DFT results

At the DFT (PBEsol) level, GaInO$_{3}$ [R3c] shows a m$_{e}$* of 0.18 mₑ. At the DFT (PBE) level, a 2D sheet of PbSnSSe (+2.25% biaxial strain in its plane) shows a m$_{e}$* of 0.15 mₑ.